{"formula": "Ba-Pt-Sn compound BaPtSn", "sg": "P-6m2", "xc": "r2SCAN meta-GGA", "electronic DOS in a window of about ±0.2 eV centered on the Fermi energy [states/eV per atom]": 0.861, "avg. Fermi velocity v_F [10⁵ m/s]": 3.947}
{"formula": "Al₂AsSb", "sg": "P-4m2", "case": "2 + 2 superlattice", "xc": "DFT (PBEsol)", "E_form [eV per atom]": -0.2}
{"formula": "AgCuF₆ (silver copper fluoride)", "sg": "P312", "case": "+3.6% shear strain between [11-20] and [1-100]", "xc": "HISS", "magnetic moment per atom [μB/atom]": 0.0}
{"formula": "Ag₂C₄KN₄Na", "sg": "P2/m", "case": "at 2 GPa", "xc": "DFT (PBEsol)", "calculated bandgap [eV]": 2.5}